Simulation summary

Y3GaO6 (Cmc2_1), at p = 5 GPa
functional: r2SCAN
50th-percentile optical transition energy: 9.939 eV

CuHg2AlTe4 (Pmn2_1), ε_[100] = -3%, uniaxial
functional: PBEsol
50th-percentile optical transition energy: 3.171 eV
E_strain: 4.580 meV atom⁻¹
uniaxial stress σ (positive in tension): -1.592 GPa

NaLiSnTeO6 (R3)
functional: r2SCAN
50th-percentile optical transition energy: 10.02 eV

PbGeO3 (Pmmn)
functional: r2SCAN+rVV10
50th-percentile optical transition energy: 7.068 eV

In4AlP4Sb (Imm2)
functional: MS0
50th-percentile optical transition energy: 4.293 eV

NaHSe (C2/m)
functional: N12
50th-percentile optical transition energy: 6.494 eV

CuAu-ordered CuInS2 (P-4m2), +1.6% isotropic strain within the (001) plane
functional: r2SCAN
50th-percentile optical transition energy: 4.318 eV
E_strain: 2.470 meV atom⁻¹
half-trace of the in-plane stress tensor (compression negative): 1.222 GPa

delafossite AgAlO2 (R-3m), +1.5% [11-20] uniaxial strain, lateral dimensions fixed
functional: HLE16
50th-percentile optical transition energy: 6.635 eV

Ca2Si3O8 (C2/m), -1% isotropic strain within the (001) plane
functional: PBEsol
50th-percentile optical transition energy: 11.90 eV
E_strain: 1.794 meV atom⁻¹
half-trace of the in-plane stress tensor (compression negative): -2.498 GPa

thortveitite-type Mg2As2O7 (C2/m)
functional: TPSS
50th-percentile optical transition energy: 10.46 eV

Rb2NaCoH6 (P-3m1), +3.6% shear, axes [0001] and [1-100]
functional: HSE06+BSE
50th-percentile optical transition energy: 6.952 eV

BiSeBr (P2_1/m)
functional: r2SCAN+D3(BJ)
50th-percentile optical transition energy: 4.308 eV

BaP3 (P2_1/c)
functional: r2SCAN
50th-percentile optical transition energy: 4.299 eV

Pb3SnSe3Te (Amm2), -1% isotropic strain within the (001) plane
functional: TASK
50th-percentile optical transition energy: 3.152 eV

NaCuSe (Cmme), -2% isotropic strain within the (001) plane
functional: r2SCAN
remark: doubtful: it relaxed to a cell whose proportions differ from the given one's by over 8%
50th-percentile optical transition energy: 5.383 eV
E_strain: 0.807 meV atom⁻¹
half-trace of the in-plane stress tensor (compression negative): -0.369 GPa

Ca2ScBiSn2O9 (Cmmm)
functional: PBEsol
50th-percentile optical transition energy: 6.103 eV

GaSe (Pnnm)
functional: G0W0+BSE
50th-percentile optical transition energy: 3.987 eV

RbAlS2 (C2/c)
functional: r2SCAN+D3(BJ)
50th-percentile optical transition energy: 7.816 eV

BaGeAs2O8 (C2/m), -0.8% isotropic strain within the (001) plane
functional: PBEsol
50th-percentile optical transition energy: 9.536 eV
E_strain: 1.208 meV atom⁻¹
half-trace of the in-plane stress tensor (compression negative): -1.440 GPa

HfSn4S4Se6 (P3m1)
functional: rev-vdW-DF2
50th-percentile optical transition energy: 3.779 eV

HgMg7S6Se2 (P3m1)
functional: PBEsol
50th-percentile optical transition energy: 6.144 eV

Cs4BiAsO5 (Cm), lattice parameters set to Cs4BiSbO5 values
functional: PBEsol
50th-percentile optical transition energy: 7.282 eV

lakargiite (CaZrO3), ε_[010] = -1.6%, uniaxial
functional: r2SCAN
50th-percentile optical transition energy: 8.823 eV
E_strain: 2.894 meV atom⁻¹
uniaxial stress σ (positive in tension): -4.247 GPa

Ca5B3O9F (Cm)
functional: LAK
50th-percentile optical transition energy: 11.21 eV

ZnGeF6 (P-31c)
functional: PBEsol
50th-percentile optical transition energy: 12.74 eV

Au2ZnSnS4 (I-42m), lattice parameters set to Ag2ZnSnS4 values
functional: AK13
50th-percentile optical transition energy: 3.869 eV

MgAl2O4 spinel, ε_[111] = +0.75%, uniaxial
functional: r2SCAN-L
50th-percentile optical transition energy: 13.23 eV

Rb2VSeCl5 (I4mm), lattice parameters set to Rb2NbSeCl5 values
functional: PBEsol
50th-percentile optical transition energy: 3.566 eV

MgHfF6 (P-31c)
functional: HSE06+BSE
50th-percentile optical transition energy: 13.16 eV

Li8Se3SO16 (P2)
functional: r2SCAN
50th-percentile optical transition energy: 11.03 eV

VCoNiSi3 (R3m)
functional: r2SCAN
50th-percentile optical transition energy: 2.601 eV

FrLiHgSe2 (I-4m2)
functional: HSE06+BSE
50th-percentile optical transition energy: 4.906 eV